First-principles data

monoclinic hafnia, F at the O position adjacent to S at the O position (FO–SO), charge 0, spin 1/2, on the O site with 3 Hf at a mean 2.08 Å and the O site with 3 Hf at a mean 2.08 Å, about C1 symmetry, nucleus: Hf with 6 O at 2.03 to 2.32 Å and 1 S at 2.40 Å, 4.45 Å from the atom with the most spin | HSE06 (remark: hardly checked against measurements for such a metal; this charge is never the stable one; the orbital term is left out, and may be large; the isotropic part lacks core polarization) | smallest-magnitude principal value of the ¹⁷⁷Hf hyperfine tensor: 10.4 MHz | principal component of A(¹⁷⁷Hf) with the second-largest magnitude: 10.6 MHz | principal component of A(¹⁷⁷Hf) with the largest absolute value: 12.0 MHz